Simulation summary

PBEsol ΔSCF on r²SCAN+rVV10 geometries predicts that a surface Mo atom (bonded to H and 10 Mo, and to C and Si of the adsorbate; 0.1 Å above the adsorbate-free surface's top heavy atom; one of 2 alike) beside the adsorbed product of the step SiHMe3 → SiMe3* + H* on adsorbate-free Mo (110) facet (coverage 0.89 per nm²) (remark: its lab check passed, but had no case like this; the product may have lower forms) has a core-level Mo 3d5/2 binding energy (from the Fermi level, calibrated to one measured line) of 227.82 eV and a core-level Mo 3d5/2 binding-energy shift (relative to the substrate's own line) of -0.08 eV.